According to r²SCAN-D4//ωB97X-D3(BJ) (ωB97X-V for some structures), an intermediate in the gas-phase exchange of ligands between MoF5 and BH3 to give MoHF4 and BH2F (doublet, with both the old and the new bonds) (remark: not checked against measurements) has a H − H(separated reactants) at 298 K of -84.5 kJ/mol.
According to PBE0-D3(BJ)//ωB97X-D3(BJ), the reactant-complex minimum on the gas-phase potential energy surface for Si(OCH3)3(CH2CH2CH3) + cyclo[OSiH2OSiH2OSiH2OSiH2] → Si(OCH3)2(CH2CH2CH3)(OSiH2OSiH2OSiH2OSiH2OCH3) (singlet; second reactant: a molecular model of a siloxane ring of four Si; surface modeled: silica) (remark: not checked against measurements) has a H − H(separated reactants) at 298 K of -40.2 kJ/mol.
According to PBE0-D3(BJ)//ωB97X-D3(BJ), the reactant adduct in the vapor-phase protolysis step BCl3 + HCOOH → BCl2OCHO + HCl (singlet) (remark: not checked against measurements) has a H − H(separated reactants) at 298 K of -43.2 kJ/mol.
According to r²SCAN-D4//ωB97X-D3(BJ), the reactant complex of the gas-phase ligand exchange Cu(Me-amd) + Si2H6 → CuH + CH3NC(CH3)N(CH3)SiH2SiH3 (singlet; Me-amd: N,N'-dimethylacetamidinate) (remark: not checked against measurements) has a H − H(separated reactants) at 298 K of -155.7 kJ/mol.